With DFT-HSE06, we obtain for Ag3SO4F [#215] (at 8 gigapascals) a lattice constant a of 4.889 Å, a density of 6.234 g/cm³, a mean distance to the nearest neighbour of 1.892 Å, a shortest distance from O to its first shell of neighbours of 1.469 Å, a longest distance from O to its first shell of neighbours of 1.469 Å and a change in volume of -9.617 %. With vdW-DF-cx, we obtain for Cu2MgGeTe4 [#121] a shear modulus (Hill average) of 17.73 GPa, a Young's modulus (Hill average) of 47.55 GPa, an elastic constant C11 of 65.96 GPa, an elastic constant C12 of 44.35 GPa, an elastic constant C13 of 41.58 GPa and an elastic constant C33 of 61.58 GPa. With MS0, we obtain for ordered AgInSe0.5S1.5 [#6] a volume of 26.2 Å³ per atom. Calculations on PbSn4S5 [R-3m] with MACE-MPA-0 (machine-learned potential) yield a volume of 25.5 Å³ per atom. Calculations on ZnPt3V2 [#123] with DFT-PBEsol yield a lowest optical phonon at the zone centre (negative if imaginary) of 66.86 cm⁻¹. Calculations on ZnMg6Si [#200] with DFT-PBEsol yield a resistivity at 300 K of 20.0 μΩ cm. Calculations on GaLa2Ge [#225] with MS2 yield an energy of formation of -0.64 eV per atom. With DFT-PBEsol, we obtain for Ca4TiN4 [P-1] a lowest optical phonon at the zone centre (negative if imaginary) of 89.97 cm⁻¹. Calculations on InSiTe3 [#162] with DFT-HSE06 yield a calculated smallest direct gap of 1.289 eV. Calculations on PbSnMg2S2Se2 [#8] with DFT-HSE06 yield a highest zone-centre vibration of the computed cell of 305.4 cm⁻¹ and an energy of mixing from MgPbSSe and MgSnSSe in the C2/m structure of 1.267 meV/atom. With DFT-HSE06, we obtain for HfNb2TaN4 [#25] a calculated band gap of 0.00 eV. Calculations on AgTiB [#63] ((100) plane strained biaxially by +2.4%) with DFT-PBEsol yield a density of states within about 0.2 eV of the Fermi level of 0.444 states/eV per atom, an energy relative to the unstrained cell of 10.78 meV/atom and a mean in-plane stress, positive in tension of 5.721 GPa.